DFT results

DFT-PBEsol gives LiSr2CuAs2 in P-6m2 a theoretical electronic band gap of 0.49 eV.